Compound & Symmetry & Case & Method & Remark & Result \\
\hline
P at an Ti site in a-Ti42Si8N50 & - & mean over sites & PBEsol on r2SCAN geometries & not checked against measurements; a learned potential made the glass & substitution energy (against bulk P and bulk Ti) 3.14 eV \\
α-Al2O3(0001) bearing 15.3 bridging OH per nm² (hydroxylated) & - & reaction O-H* + TiCp(NMe2)3 → O-Ti(C5H5)(NMe2)2* + HNMe2 (first ligand exchange), 1.37 nm² cell & HSE06-D3(BJ)//r2SCAN+rVV10 & not checked against measurements; other bonds change too & reaction energy (from the separated reactants to the separated products) -0.39 eV \\
In2O3 (amorphous) & - & O atom (bonded to 4 In; 2.97 Å from the defect) at interstitial H (charge -1; as a hydroxyl; nearest metals In at 2.3 Å, In at 2.7 Å, In at 2.7 Å, In at 2.8 Å and In at 3.1 Å) & DFT (r2SCAN) & such values missed their lab check; a learned potential made the glass; it may ionize in a larger cell; metals trap two of the electrons, and in HSE06 such forms are almost never as stable as charge +1; includes a lasting rearrangement of the glass & quadrupole coupling C_Q of ¹⁷O -1.42 MHz; field-gradient asymmetry η 0.48 \\
CH3OH* → CH2OH* + H* on Ru(0001) precovered with 1.3 cod nm⁻² & - & 1.59 nm² cell, cod: 1,5-cyclooctadiene & harmonic transition-state theory on optB88-vdW//rev-vdW-DF2 & the same calculation in rev-vdW-DF2 missed its lab check on clean surfaces' barriers & log10 of the forward rate constant in s⁻¹ (200 °C) 3.6; log10 of the forward rate constant in s⁻¹ (300 °C) 5.1; log10 of the forward rate constant in s⁻¹ (400 °C) 6.1; log10 of the backward rate constant in s⁻¹ (300 °C, per site at unit coverages) 4.7 \\
gas-phase oxygen transfer Ir(EtCp)(CO) + N2O → IrO(EtCp)(CO) + N2 & - & - & ωB97X-D3(BJ) & - & transition-state entropy at 298 K and 1 bar (relative to the separated reactants, singlet path, step 2 of 2) -180.1 J/(mol K); zero-point contribution to the transition-state enthalpy (relative to the separated reactants, singlet path, step 2 of 2) 1.2 kJ/mol \\
α-cristobalite SiO2(101) with 4.9 single silanols per nm² & - & band of the O-H stretch of weakly hydrogen-bonded OH bonded to Si (the lower in wavenumber of 2 such; 2 modes per cell) at the reacting site before the step O-SiMe3* + Sn(NMe2)4 → O-Sn(NMe2)3* + SiMe3(NMe2) (earlier: SiMe3(NMe2) binds at O-H and loses NMe2 as HNMe2), 1.6 nm² cell & r2SCAN+rVV10 & such values missed their lab check in r2SCAN+rVV10; rough for a hydrogen-bonded group & anharmonic wavenumber (Morse estimate) 3498 cm-1 \\
second intermediate in the aqueous cleavage of the Si-O bond of SiH(OSiH3)2-OSiH3 (a cluster model of hydrogen silsesquioxane) by HF2⁻ & - & 3 further explicit waters, etchant at 1 mol/L, associative path; at this point: adduct & ωB97M-V/SMD//B3LYP-D4 & - & Si-O Wiberg bond order (bond to the leaving group) 0.68; intrinsic atomic orbital charge on the central Si 1.67 e; intrinsic atomic orbital charge on the leaving O -1.00 e; Si-F Wiberg bond order (new bond) 0.48 \\
HfO2 & Pca21, No. 29 & H_i–N_O center, charge -1, spin 1/2, on the O site with 3 Hf at a mean 2.10 Å, about C1 symmetry, nucleus: Hf with 6 O at 2.03 to 2.25 Å and 1 N at 2.17 Å, 3.53 Å from the atom with the most spin & r2SCAN on HSE06 geometries & hardly checked against measurements for such a metal; this charge is never the stable one; the electron may be partly the host's own; the orbital term is left out, and may be large; the isotropic part lacks core polarization & isotropic ¹⁷⁷Hf hyperfine coupling a 15.5 MHz; axial ¹⁷⁷Hf hyperfine coupling b (A∥ = a + 2b) 0.37 MHz \\
aqueous conversion of [Co(NO3)(OH)(H2O)4]⁺ (octahedral, singlet, ligand bound by 1 O) to [Co(NO3)(OH)(H2O)4]⁺ (octahedral, quintet, ligand bound by 1 O) & - & ligand, in any protonation state: nitrate & ωB97M-V/SMD//B3LYP-D4 with 12 explicit outer waters and a learned potential's vibrations & not checked against measurements; unsure by about 10 kJ/mol & standard Gibbs energy change at 25 °C 39.0 kJ/mol \\
hydrogenation of the surface acac ligand to Hacac* by NH3*, leaving NH2*, on Ir(100) & - & Hacac: acetylacetone (enol), acac: acetylacetonate & RPBE//rev-vdW-DF2 & not checked against measurements & reaction energy (each species adsorbed separately) -0.02 eV \\
MgO & Fm-3m & Sc on Mg's site next to Ti on Mg's site, in its lowest form at each charge & DD-r2SCAN & the pair may not be bound; not checked against measurements & transition level above valence band (+2/+1) 5.37 eV; pressure coefficient of the transition level's height above the valence band (+2/+1) -1 meV/GPa; pressure coefficient of the transition level's depth below the conduction band (+2/+1) 66 meV/GPa \\
decomposition of SiCl4* to SiCl3* + Cl* over silicon-terminated tetragonal MoSi2(112) with preadsorbed bromine (6.5 atoms/nm²) & - & 1.24 nm² cell & rev-vdW-DF2 & this method missed its lab check on clean surfaces' barriers; the layer has a lower arrangement that the search missed; the surface itself rearranges; the layer rearranges into a higher form than its reference, and a lower one may exist & energy of the transition state relative to the gas-phase reactant 1.45 eV \\
C dangling bond back-bonded to three Si atoms near the interface of SiO2 on the polar faces of 4H-SiC (model 3) & - & 0.8 Å into the 4H-SiC from interface 2, the C face, (000-1), of 4H-SiC against SiO2, total charge 0, reaction: C-H → bare C + H on a nearby anion & DFT (r2SCAN) & one path at one site in one model; the same calculation in HSE06 missed its lab check & forward barrier 2.98 eV \\
β-Si3N4 & - & Ag_i, charge 0, spin 1/2, about C3h symmetry, nucleus: Ag with 9 N at 2.53 to 2.86 Å and 3 Si at 2.71 Å, part of the defect and with the most spin & hybrid DFT (HSE06) & - & net spin on the atom (in its Voronoi cell) 0.426 electrons; net s spin on the atom (in its PAW sphere) 0.162 electrons; net p spin on the atom (in its PAW sphere) 0.002 electrons; net d spin on the atom (in its PAW sphere) -0.032 electrons; net f spin on the atom (in its PAW sphere) 0.001 electrons \\
pristine TiN (100) facet & - & Cl atom (bonded to W, and to Ti of the surface; Cl-W 2.56 Å, Cl-surface Ti 2.45 Å) of intact adsorbed WOCl4, coverage 0.86 per nm² & r2SCAN ΔSCF on r2SCAN+rVV10 geometries & not checked against measurements & core-level Cl 2p3/2 binding-energy shift (relative to Cl bonded to W in gaseous WOCl4, after adding the adsorbate-free surface's work function) -4.49 eV; initial-state part of the Cl 2p3/2 shift (relative to Cl bonded to W in gaseous WOCl4, after adding the adsorbate-free surface's work function) -2.50 eV; final-state (screening) part of the Cl 2p3/2 shift (relative to Cl bonded to W in gaseous WOCl4, after adding the adsorbate-free surface's work function) -1.99 eV \\
bare anatase TiO2(101) & - & N atom (bonded to N, and to Ti of the surface) of intact adsorbed N2O, coverage 0.86 per nm² & r2SCAN ΔSCF on r2SCAN+rVV10 geometries & less sure, as electrons probably drifted into a level that the hole pulls down & core-level N 1s binding energy (from the vacuum level of the adsorbate-free surface, calibrated to one measured line) 407.41 eV \\
diamond cubic Si & Fd-3m & Sn on Si's site next to Zn on Si's site, net spin 1 μB at charge -1 and 0 μB at charge -2 & HISS & such values missed their lab check & emission width at 0 K (hole capture at charge -2) 0.14 eV \\
Ga substituting for Si near the a-SiO2/a-InGaZnO4 interface & - & 5.7 Å into the amorphous SiO2 from interface 2, at a site bonded to 4 O & HISS & one site in one model; involves a charge at which the stack's own anions bond to each other; the same calculation in HSE06 missed its lab check & effective correlation energy U (charge 0) -0.77 eV \\
amorphous indium-gallium oxide (1:1 In:Ga) & - & O atom (bonded to 1 In and 2 Ga; 3.70 Å from the defect) at an O vacancy (charge 0; the missing O was bonded to 3 In and 1 Ga; nearest metals In at 1.7 Å, Ga at 1.8 Å, In at 2.2 Å, In at 2.6 Å and Ga at 3.0 Å) & DFT (r2SCAN) & not checked against measurements; a learned potential made the glass; with the core hole its sign may differ & initial-state O 1s binding-energy shift (relative to its element's mean in the defect-free film) 0.01 eV; initial-state O 1s binding-energy shift (relative to the same atom without the defect) 0.01 eV \\
GaAl3P4 & P-43m, No. 215 & Gd_Ga, an ordered alloy, with the pure elements as reservoirs & r2SCAN with HSE06 band edges & not converged with the cell's size; the guest's 4f shell is frozen; not checked against measurements & formation energy with Fermi level in mid gap -0.33 eV; most stable charge with Fermi level in mid gap 0.00 e \\
bare Ge(100), with buckled dimers (p(2×2)) & - & reaction AlMe2* → AlMe* + Me* (further dissociation; following AlMe3 → AlMe2* + Me*; the grafted Al is bonded to two Ge of the surface), 1.28 nm² cell & r2SCAN+rVV10 & not checked against measurements & reaction energy -0.26 eV; reaction energy (to the product, at the best site found) -0.58 eV \\
an adatom of Pt on free-standing monolayer 1T-ZrSe2 & - & - & r2SCAN+rVV10 & such values missed their lab check & transition level above valence band (0/-1) 0.89 eV; transition level below conduction band (0/-1) -0.05 eV; transition level relative to the vacuum level (0/-1) -5.10 eV \\
Ge(OH)3-OSiH3 + H2O (aqueous Ge–O cleavage, SiGe oxide cluster model) & - & 2 further explicit waters, in pure water, associative path & PBE0-D3(BJ)/SMD//B3LYP-D4 & this method missed its lab check; the change with temperature is unreliable & log10 of the Eyring rate per bond in s⁻¹ (80 °C, in pure water) 2.7; log10 of the Eyring rate per bond in s⁻¹ (160 °C, in pure water) 2.6 \\
As on Sn's site in free-standing monolayer 1T-SnSe2 & - & - & hybrid DFT (HSE06) & a lower bound, as the guest's own compounds aren't counted; not checked against measurements & formation energy when neutral (Sn-rich, with As from solid As) 1.67 eV; formation energy when neutral (Se-rich, with As from solid As) 0.45 eV \\
HfZrO4 & Pc, No. 7 & N_O–Al_Hf center, polar orthorhombic phase, Hf and Zr in alternate (001) planes, charge -1, spin 1/2, on the O site with 2 Hf and 1 Zr at a mean 2.11 Å, about C1 symmetry, nucleus: O with 2 Zr at 2.04 to 2.14 Å and 1 Hf at 2.13 Å, 2.89 Å from the atom with the most spin & r2SCAN on HSE06 geometries & this charge is never the stable one & quadrupole coupling eQVzz/h of ¹⁷O 1.65 MHz; net spin on the atom (in its Voronoi cell) 0.019 electrons \\
4H-SiC & P63mc, No. 186 & H_i–Ti_Si center, on the quasi-cubic site of Si, net spin 0 μB at charge +1 and 1 μB at charge 0 & HSE06 + one-dimensional multiphonon theory & one charge is never the lowest (negative U); from an extrapolated curve; other routes probably dominate; such values missed their lab check badly, and real capture can be far faster & direct multiphonon capture cross-section at 300 K (electron capture at charge +1) 7.8e-15 cm²; direct multiphonon capture cross-section at 150 K (electron capture at charge +1) 1.2e-14 cm²; direct multiphonon capture cross-section at 450 K (electron capture at charge +1) 7e-15 cm²; direct multiphonon capture coefficient at 300 K (electron capture at charge +1) 1.5e-07 cm³/s; activation energy of the capture cross-section near 300 K (electron capture at charge +1) -0.01 eV \\
zinc blende ZnO doped with Ge on 2.08% of cation sites, charge-compensated by cation vacancies on 2.08% of cation sites & - & stress-free, one quasi-random Zn46GeO48 cell & DFT (r2SCAN) & not checked against measurements & energy relative to the wurtzite phase 20.3 meV per formula unit \\
zinc-blende InP & - & Si_In, charge +1, Td symmetry, local vibrational mode: the 2nd highest of 2 found about its light atoms, 3-fold degenerate, in a phonon gap & PBEsol at r2SCAN's lattice & its lab check passed, but had no case like this; further local modes may be missing & harmonic wavenumber (64-site cell, one k-point) 203 cm-1 \\
single Y atom inserted into the a-Si:H network at 10 at.% H & - & charge +3, Fermi level at mid-gap, mean over cells' lowest sites & r2SCAN+rVV10 on r2SCAN geometries & not checked against measurements; a learned potential made the glass; the glass settled further in some cells & solution energy (against bulk Y) -0.42 eV; solution energy (against a free Y atom) -4.76 eV \\
slab model of the monoclinic ZrO2 (001) surface (P21/c, free-standing, 6 cation layers) & - & 2×1 cell, bare, doped with 1 N for O and 1 F for O per 54 Å² cell, dopants in the middle layers & LDA on r2SCAN+rVV10 geometries & not checked against measurements & solution energy (taking up HF and NH3 and giving off H2O) 1.714 eV per N; magnitude of the change on doping in the vacuum-level step 0.11 eV \\
pristine Mo(110) & - & band of the symmetric stretch of H bonded to Mo and Si (mixed with the antisymmetric stretch of H bonded to Mo and Si; 4 modes per cell) at the reacting site after the step Si2H6 → SiH3* + SiH3*, 1.1 nm² cell & r2SCAN+rVV10 & such values missed their lab check in r2SCAN+rVV10; the product may have lower forms & harmonic wavenumber of the band's lowest mode 1509 cm-1; harmonic wavenumber of the band's highest mode 1515 cm-1 \\
CH2CHNCH2 adsorbed on the (100) facet of NiAl with Al as the terminating layer & - & - & RPBE//rev-vdW-DF2 & the same calculation in rev-vdW-DF2 missed its lab check on binding energies & harmonic free energy of adsorption at 10 Pa (200 °C) -0.94 eV; harmonic free energy of adsorption at 10 Pa (300 °C) -0.64 eV; harmonic free energy of adsorption at 10 Pa (400 °C) -0.35 eV \\